formula	system	functional	remark	s-orbital spin population in the atom's PAW sphere [electrons]	α minus β p-electron population in the atom's PAW sphere [electrons]	d-projected spin population within the atomic PAW sphere [electrons]
amorphous multicomponent oxide with In, Ga and Zn cations in a mole ratio of 5:1:6	Zn atom (neighbours O at 1.88, 1.89 and 1.89 Å; nearest metal In at 3.08 Å; 2.48 Å from the defect) at an O vacancy (charge +1; the missing O was bonded to 1 In and 3 Zn; nearest metals In at 2.0 Å, Zn at 2.4 Å, Zn at 2.5 Å, Zn at 2.7 Å and Zn at 3.7 Å)	r2SCAN meta-GGA	a learned potential made the glass; this form is never the stable one in HSE06	-0.002	0.002	0.009